Crystal & Case & Functional & Remark & Result \\
\hline
indium zinc oxide (amorphous, 1 In per 5 Zn) & In atom (bonded to 5 O; 2.76 Å from the defect) at an O vacancy holding two H (charge +2; as one H on metal and a hydroxyl; the missing O was bonded to 4 Zn; nearest metals Zn at 1.9 Å, Zn at 2.0 Å, Zn at 2.2 Å, Zn at 2.4 Å and Zn at 2.7 Å) & LAK on r2SCAN geometries & such values missed their lab check, which had only other elements; a learned potential made the glass & quadrupole coupling C_Q of ¹¹⁵In 189 MHz \\
a-Hf$_{2}$Si$_{2}$O$_{5}$N$_{2}$ & reaction Si-N + H2 → Si-H + H-N of one molecule with one Si-N bond, at one 1.68 Å bond picked for a low transition state, with the attacked Si bonded to 2 O and 2 N, and the leaving N to 2 Si and 1 Hf at angles of 121° and 128° to the bond & r2SCAN+rVV10 & barely checked against measurements; a learned potential made the glass; other bonds change too; probably about 0.2 eV too low, to judge by coupled cluster on molecules; the search is unsure in glasses with a metal; the attacked bond doesn't fully break & transition-state energy (relative to the free gas and the empty glass) 1.42 eV \\
free-standing (100) slab of tetragonal (P42/nmc) Hf$_{0.5}$Zr$_{0.5}$O$_{2}$ with 8 cation layers & 3.6 x 3.6 x 5.2 Å reference cell for hkl, interleaved Hf and Zr planes, top and bottom surfaces each with 1 HF adsorbed per 37 Å² cell & r2SCAN+rVV10 & not checked against measurements; it may have no barrier to the lower form; sensitive to the arrangement of H; only metastable & magnitude of the difference between its faces' vacuum levels 0.00 eV \\
a Ge dangling bond (backed by three O) with added H near the interface of GeO2 on Ge(111) & 5.9 Å into the amorphous GeO2 from interface 2 & HSE06 & one site in one model; shallow levels aren't counted; a lower structure may be missing & stable charge across the gap of Ge 0.00 e \\